crystal & symmetry & method & remark & magnetic moment [μ_B/atom] \\
\hline
Cs2SrFe12O20 & Fm-3 & r²SCAN+U & - & 0.00 \\
ScNiSi & P-62m & r2SCAN & - & 0.00 \\
TaRe$_{3}$Co$_{8}$B$_{4}$ & Pm & r2SCAN & - & 0.00 \\
TbMgPb & I4/mmm & r2SCAN & 4f moments left out & 0.00 \\
yttrium disulfide (YS$_{2}$) & P2$_{1}$/c & r²SCAN+rVV10 & - & 0.00 \\
Fe4SiAs3 & P63/mmc & r2SCAN & - & 0.01 \\
CrAu$_{7}$Bi & R3m & r2SCAN & the magnetic order is undecided & 0.50 \\
W2RuSi3 & Pma2 & r2SCAN & - & 0.00 \\
MgSb2S4 & Pbam & r²SCAN+rVV10 & - & 0.00 \\
MoNi3As3 & Pbam & r2SCAN & - & 0.00 \\
Sn$_{5}$Si & Imm2 & r2SCAN & - & 0.00 \\
MnFeB & P4/mbm & r2SCAN & - & 1.70 \\
Sc$_{3}$S$_{4}$ & C2/m & r2SCAN & - & 0.00 \\
Zn$_{2}$InAsN$_{4}$ & Pmn2$_{1}$ & r2SCAN & - & 0.00 \\
Fe2TcO5 & P-3c1 & r²SCAN+U & - & 0.00 \\
niobium(V) oxide (Nb$_{2}$O$_{5}$) & C2 & r2SCAN & - & 0.00 \\